Simulation summary

When the reaction Zr-O + H2 → Zr-H + H-O of one molecule with one Zr-O bond in amorphous Zr2Al2O7 network (at one representative 2.17 Å Zr–O bond, attacked Zr coordinated by 7 O, leaving O by 1 Al and 2 Zr at 97° and 107° to that bond) is calculated with PBE0-D3(BJ) on r²SCAN+rVV10 geometries (remark: a learned potential made the glass), the calculated zone-center band gap of the bare supercell before adding the molecule is 5.81 eV and the calculated Eg (supercell, Γ, pre-reaction complex) is 5.82 eV.

When the reaction B-O + H2 → B-H + H-O of one molecule with one B-O bond in Si30B8O72 glass (a borosilicate with cation ratio B:Si = 4:15) (single site chosen for a low-energy product: bond length 1.38 Å, B under attack with 3 O neighbors, departing O with 2 B neighbors and a bond angle of 130°) is calculated with PBE0-D3(BJ) on r²SCAN+rVV10 geometries (remark: the glass is a bond-switching model), the calculated zone-center band gap of the bare supercell before adding the molecule is 8.28 eV, the calculated Eg (supercell, Γ, pre-reaction complex) is 8.35 eV, the calculated Γ-point band gap of the cell at the transition state is 7.98 eV and the calculated zone-center band gap of the reacted supercell is 8.12 eV.

When the reaction Si-N + CH3OH → Si-OCH3 + H-N of one molecule with one Si-N bond in amorphous SiOCN containing 11 atomic percent hydrogen (modeled as Si40O40N18C10H14) (N bound to 3 Si is displaced from Si with 2 O and 2 N ligands, at a single representative 1.72 Å bond forming Si–N–Si angles of 122° and 127°) is calculated with PBE0-D3(BJ) on r²SCAN+rVV10 geometries (remark: the glass is a bond-switching model), the calculated zone-center band gap of the bare supercell before adding the molecule is 6.04 eV and the calculated Eg (supercell, Γ, pre-reaction complex) is 6.08 eV.

When the reaction Ta-O + HCl → Ta-Cl + H-O of one molecule with one Ta-O bond in amorphous Ta2O5 network (single site chosen for a low-energy product: bond length 1.92 Å, Ta under attack with 5 O neighbors, departing O with 2 Ta neighbors and a bond angle of 132°) is calculated with PBE0-D3(BJ) on r²SCAN+rVV10 geometries (remark: a learned potential made the glass; the molecule splits at another bond first; the attacked bond doesn't fully break), the calculated zone-center band gap of the reacted supercell is 5.47 eV.

When the reaction Si-O + HF → Si-F + H-O of one molecule with one Si-O bond in amorphous CaMgSi2O6 (at one 1.62 Å bond picked for a low transition state, with the attacked Si bonded to 4 O, and the leaving O to 1 Si and 2 Mg at angles of 110° and 120° to the bond) is calculated with r²SCAN+rVV10 (remark: a learned potential made the glass; the highest of 2 saddles; the attacked bond doesn't fully break), the calculated Γ-point band gap of the cell at the transition state is 4.61 eV.

We ran PBE0-D3(BJ) on r²SCAN+rVV10 geometries on the reaction Zn-O + HCl → Zn-Cl + H-O of one molecule with one Zn-O bond in amorphous InGaZnO4 network (single 2.05 Å bond chosen for low ETS, 4 O around the attacked Zn, 2 Ga and 2 Zn around the leaving O, whose other bonds make 99°, 113° and 126° with this one) (remark: a learned potential made the glass; the molecule falls apart with no barrier) and found that its calculated zone-center band gap of the reacted supercell is 3.29 eV.

We ran PBE0-D3(BJ) on r²SCAN+rVV10 geometries on the reaction P-O + CH3OH → P-OCH3 + H-O of one molecule with one P-O bond in phosphosilicate glass (PSG) with P:Si = 1:8 (Si32P4O74 model) (for one 1.59 Å P–O bond chosen for a low-energy transition state, attacked P bonded to 4 O, leaving O bonded to 1 P and 1 Si with a bond angle of 136°) (remark: the glass is a bond-switching model) and found that its calculated zone-center band gap of the bare supercell before adding the molecule is 7.93 eV, its calculated Eg (supercell, Γ, pre-reaction complex) is 6.52 eV and its calculated zone-center band gap of the reacted supercell is 7.89 eV.

We ran PBE0-D3(BJ) on r²SCAN+rVV10 geometries on the reaction Al-O + HBr → Al-Br + H-O of one molecule with one Al-O bond in amorphous Al3O3N (at one 1.76 Å bond picked as typical, with the attacked Al bonded to 2 O and 2 N, and the leaving O to 3 Al at angles of 93° and 137° to the bond) (remark: a learned potential made the glass) and found that its calculated zone-center band gap of the bare supercell before adding the molecule is 5.47 eV and its calculated Eg (supercell, Γ, pre-reaction complex) is 5.54 eV.

When the reaction Ge-Ge + NH3 → Ge-NH2 + H-Ge of one molecule with one Ge-Ge bond in amorphous GeSe network (cleaving one typical 2.47 Å bond, attacked Ge center with 2 Se and 2 Ge ligands, leaving Ge with 2 Se and 2 Ge, angles to the bond at the leaving atom 91°, 102° and 151°) is calculated with r²SCAN+rVV10 (remark: a learned potential made the glass), the calculated zone-center band gap of the bare supercell before adding the molecule is 0.94 eV, the calculated Eg (supercell, Γ, pre-reaction complex) is 0.88 eV, the calculated Γ-point band gap of the cell at the transition state is 0.83 eV and the calculated zone-center band gap of the reacted supercell is 0.90 eV.

We ran PBE0-D3(BJ) on r²SCAN+rVV10 geometries on the reaction Si-O + H2S → Si-SH + H-O of one molecule with one Si-O bond in amorphous HfSiO4 network (breaking one 1.6 Å bond, chosen for its low saddle-point energy, between an attacked Si with 4 O ligands and a leaving O linking 2 Si at an angle of 130°) (remark: a learned potential made the glass) and found that its calculated zone-center band gap of the bare supercell before adding the molecule is 6.72 eV.

When the reaction Nb-O + H2 → Nb-H + H-O of one molecule with one Nb-O bond in amorphous Nb2O5 (at one 2 Å bond picked as typical, with the attacked Nb bonded to 6 O, and the leaving O to 2 Nb at an angle of 163° to the bond) is calculated with PBE0-D3(BJ) on r²SCAN+rVV10 geometries (remark: a learned potential made the glass; reducing the cations instead may be far more favourable; the attacked bond doesn't fully break), the calculated zone-center band gap of the reacted supercell is 4.54 eV.

We ran PBE0-D3(BJ) on r²SCAN+rVV10 geometries on the reaction La-O + HCl → La-Cl + H-O of one molecule with one La-O bond in amorphous La2O3 network (at one 2.78 Å bond picked for a low transition state and for a low product, with the attacked La bonded to 7 O, and the leaving O to 4 La at angles of 83°, 103° and 163° to the bond) (remark: a learned potential made the glass) and found that its calculated zone-center band gap of the bare supercell before adding the molecule is 5.41 eV.

We ran PBE0-D3(BJ) on r²SCAN+rVV10 geometries on the reaction Si-O + HCl → Si-Cl + H-O of one molecule with one Si-O bond in normal-density SiO2 continuous random network generated by bond switching (attack on Si bonded to 4 O, cleaving one typical 1.62 Å bond to O that bridges 2 Si at 127°) (remark: the glass is a bond-switching model) and found that its calculated zone-center band gap of the bare supercell before adding the molecule is 8.31 eV, its calculated Eg (supercell, Γ, pre-reaction complex) is 7.74 eV and its calculated zone-center band gap of the reacted supercell is 8.24 eV.

When the reaction Te-O + NH3 → Te-NH2 + H-O of one molecule with one Te-O bond in amorphous TeO2 (at one 2.03 Å bond picked as typical, with the attacked Te bonded to 4 O, and the leaving O to 2 Te at an angle of 123° to the bond) is calculated with PBE0-D3(BJ) on r²SCAN+rVV10 geometries (remark: a learned potential made the glass), the calculated zone-center band gap of the bare supercell before adding the molecule is 4.59 eV and the calculated Eg (supercell, Γ, pre-reaction complex) is 4.31 eV.

We ran PBE0-D3(BJ) on r²SCAN+rVV10 geometries on the reaction Si-H + HCl → Si-Cl + H2 of one molecule with one Si-H bond in Si-rich hydrogenated amorphous silicon nitride (a-SiN:H, 13 at.% H, Si52N56H16 supercell) (at one 1.5 Å bond picked for a low transition state and for a low product, with the attacked Si bonded to 1 H, 2 N and 1 Si, and the leaving H to 1 Si) (remark: the glass is a bond-switching model) and found that its calculated zone-center band gap of the bare supercell before adding the molecule is 4.08 eV, its calculated Eg (supercell, Γ, pre-reaction complex) is 4.09 eV, its calculated Γ-point band gap of the cell at the transition state is 3.75 eV and its calculated zone-center band gap of the reacted supercell is 4.07 eV.

We ran PBE0-D3(BJ) on r²SCAN+rVV10 geometries on the reaction Si-O + H2S → Si-SH + H-O of one molecule with one Si-O bond in amorphous SiO2 with one OH group to six Si (modelled as Si36O75H6) (at one 1.61 Å bond picked as typical, with the attacked Si bonded to 4 O, and the leaving O to 2 Si at an angle of 156° to the bond) (remark: the glass is a bond-switching model) and found that its calculated zone-center band gap of the bare supercell before adding the molecule is 8.18 eV, its calculated Eg (supercell, Γ, pre-reaction complex) is 6.03 eV, its calculated Γ-point band gap of the cell at the transition state is 7.18 eV and its calculated zone-center band gap of the reacted supercell is 6.55 eV.

We ran r²SCAN+rVV10 on the reaction Hf-O + HCl → Hf-Cl + H-O of one molecule with one Hf-O bond in amorphous Hf2Si2O5N2 network (single site chosen for a low-energy product: bond length 1.96 Å, Hf under attack with 6 O neighbors, departing O with 2 Hf neighbors and a bond angle of 147°) (remark: a learned potential made the glass) and found that its calculated zone-center band gap of the bare supercell before adding the molecule is 3.14 eV.

We ran PBE0-D3(BJ) on r²SCAN+rVV10 geometries on the reaction B-O + CH3OH → B-OCH3 + H-O of one molecule with one B-O bond in borophosphosilicate glass (Si28B6P4O75, B:P:Si = 3:2:14) (single site chosen for a low-energy product: bond length 1.35 Å, B under attack bound to 3 O, departing O bound to 1 B and 1 Si with a bond angle of 155°) (remark: the glass is a bond-switching model; a higher saddle may lie on the way) and found that its calculated Γ-point band gap of the cell at the transition state is 7.40 eV.

We ran PBE0-D3(BJ) on r²SCAN+rVV10 geometries on the reaction Si-CH3 + HBr → Si-Br + CH4 of one molecule with one Si-CH3 bond in amorphous Si40C44H60 (SiC:H, [H] = 42 at.%) (single bond site chosen for a low-lying transition state (Si–C, 1.87 Å), Si attacked with 1 H and 3 C bonded, C leaving with 3 H and 1 Si bonded at 107°, 112° and 114° to the bond) (remark: the glass is a bond-switching model; a higher saddle may lie on the way) and found that its calculated Γ-point band gap of the cell at the transition state is 4.15 eV.

When the reaction B-C + CH3OH → B-OCH3 + H-C of one molecule with one B-C bond in amorphous SiBCN containing 8 atomic percent hydrogen (modeled as Si28B24N54C8H10) (single site selected for low ETS, d(B–C) = 1.64 Å, attacked B bonded to 1 N + 2 C, leaving C to 2 B + 2 Si at θ = 91°, 117°, 121° from this bond) is calculated with r²SCAN+rVV10 (remark: the glass is a bond-switching model; this glass's gap and easiest reactions may be those of defects), the calculated zone-center band gap of the bare supercell before adding the molecule is 2.25 eV.

We ran r²SCAN+rVV10 on the reaction Ti-O + H2 → Ti-H + H-O of one molecule with one Ti-O bond in amorphous SrTiO3 network (at a single typical bond 1.99 Å long, where the attacked titanium has 5 Ti–O bonds and the leaving oxygen has 2 O–Ti and 2 O–Sr bonds, the reacting one at 86°, 97° and 101° to the others) (remark: a learned potential made the glass) and found that its calculated zone-center band gap of the bare supercell before adding the molecule is 3.48 eV and its calculated Eg (supercell, Γ, pre-reaction complex) is 3.44 eV.

When the reaction Y-O + HBr → Y-Br + H-O of one molecule with one Y-O bond in amorphous Y2O3 network (reaction at one typical 2.2 Å bond, where the attacked Y has 6 O ligands and the departing O binds 4 Y at 104°, 106° and 134° to that bond) is calculated with r²SCAN+rVV10 (remark: a learned potential made the glass; the molecule falls apart with no barrier; the attacked bond doesn't fully break), the calculated zone-center band gap of the reacted supercell is 3.92 eV.

When the reaction Si-O + HBr → Si-Br + H-O of one molecule with one Si-O bond in organosilicate glass (SiCOH) with CH3/Si = 1/3 (Si30C10O55H30 model) (attack on Si bonded to 4 O, cleaving one typical 1.61 Å bond to O that bridges 2 Si at 138°) is calculated with PBE0-D3(BJ) on r²SCAN+rVV10 geometries (remark: the glass is a bond-switching model), the calculated zone-center band gap of the bare supercell before adding the molecule is 8.08 eV, the calculated Eg (supercell, Γ, pre-reaction complex) is 7.44 eV, the calculated Γ-point band gap of the cell at the transition state is 7.31 eV and the calculated zone-center band gap of the reacted supercell is 7.34 eV.

When the reaction Se-Se + HF → Se-F + H-Se of one molecule with one Se-Se bond in amorphous As2Se3 network (d(Se–Se) = 2.37 Å for a single typical bond, attacked Se: 1 Se, 1 As, leaving Se: 1 Se, 1 As, 90° to the bond) is calculated with PBE0-D3(BJ) on r²SCAN+rVV10 geometries (remark: a learned potential made the glass), the calculated zone-center band gap of the bare supercell before adding the molecule is 2.58 eV, the calculated Eg (supercell, Γ, pre-reaction complex) is 2.49 eV, the calculated Γ-point band gap of the cell at the transition state is 2.45 eV and the calculated zone-center band gap of the reacted supercell is 2.55 eV.

We ran PBE0-D3(BJ) on r²SCAN+rVV10 geometries on the reaction Hf-O + HF → Hf-F + H-O of one molecule with one Hf-O bond in amorphous La2Hf2O7 network (at one 2.3 Å bond picked as typical, with the attacked Hf bonded to 7 O, and the leaving O to 3 Hf and 2 La at angles of 80°, 93°, 99° and 159° to the bond) (remark: a learned potential made the glass; the molecule falls apart with no barrier; the attacked bond doesn't fully break) and found that its calculated zone-center band gap of the reacted supercell is 6.11 eV.

When the reaction Si-N + H2 → Si-H + H-N of one molecule with one Si-N bond in amorphous Si4O5N2 (at one 1.84 Å bond picked for a low transition state and for a low product, with the attacked Si bonded to 3 O and 1 N, and the leaving N to 3 Si at angles of 110° and 142° to the bond) is calculated with PBE0-D3(BJ) on r²SCAN+rVV10 geometries (remark: a learned potential made the glass), the calculated zone-center band gap of the bare supercell before adding the molecule is 6.07 eV, the calculated Eg (supercell, Γ, pre-reaction complex) is 6.16 eV, the calculated Γ-point band gap of the cell at the transition state is 5.48 eV and the calculated zone-center band gap of the reacted supercell is 6.46 eV.

We ran PBE0-D3(BJ) on r²SCAN+rVV10 geometries on the reaction Zr-O + H2S → Zr-SH + H-O of one molecule with one Zr-O bond in amorphous ZrO2 (at one 2.18 Å bond picked as typical, with the attacked Zr bonded to 7 O, and the leaving O to 3 Zr at angles of 102° and 103° to the bond) (remark: a learned potential made the glass; the attacked bond doesn't fully break) and found that its calculated zone-center band gap of the reacted supercell is 5.52 eV.

We ran PBE0-D3(BJ) on r²SCAN+rVV10 geometries on the reaction Ga-O + H2S → Ga-SH + H-O of one molecule with one Ga-O bond in amorphous Ga2O3 network (attack on Ga bonded to 5 O, cleaving one typical 1.85 Å bond to O that bridges 2 Ga at 126°) (remark: a learned potential made the glass) and found that its calculated zone-center band gap of the bare supercell before adding the molecule is 4.52 eV and its calculated Eg (supercell, Γ, pre-reaction complex) is 4.31 eV.

When the reaction Al-O + HBr → Al-Br + H-O of one molecule with one Al-O bond in amorphous Al2SiO5 network (one bond chosen as representative, 1.75 Å long, coordination 4 O at the attacked Al and 3 Al at the leaving O, angles to the bond at that O 93° and 146°) is calculated with r²SCAN+rVV10 (remark: a learned potential made the glass; the molecule splits at another bond first), the calculated zone-center band gap of the reacted supercell is 4.60 eV.

When the reaction W-O + HF → W-F + H-O of one molecule with one W-O bond in amorphous WO3 network (single site chosen for a low-energy product: bond length 1.76 Å, W under attack with 5 O neighbors, departing O with 2 W neighbors and a bond angle of 126°) is calculated with r²SCAN+rVV10 (remark: a learned potential made the glass; its cells are open ones, with large voids), the calculated zone-center band gap of the bare supercell before adding the molecule is 2.59 eV.

We ran PBE0-D3(BJ) on r²SCAN+rVV10 geometries on the reaction Al-O + HF → Al-F + H-O of one molecule with one Al-O bond in amorphous MgAl2O4 network (one site selected for a low-lying product, d(Al–O) = 1.75 Å, attacked Al with 4 O neighbors, leaving O with 2 Al and 1 Mg, ∠ at O = 96° and 132° from this bond) (remark: a learned potential made the glass) and found that its calculated zone-center band gap of the bare supercell before adding the molecule is 6.06 eV.

When the reaction Hf-O + H2S → Hf-SH + H-O of one molecule with one Hf-O bond in amorphous HfO2 network (one bond chosen as representative, 2.01 Å long, coordination 5 O at the attacked Hf and 3 Hf at the leaving O, angles to the bond at that O 104° and 137°) is calculated with PBE0-D3(BJ) on r²SCAN+rVV10 geometries (remark: a learned potential made the glass), the calculated zone-center band gap of the bare supercell before adding the molecule is 6.44 eV and the calculated Eg (supercell, Γ, pre-reaction complex) is 5.59 eV.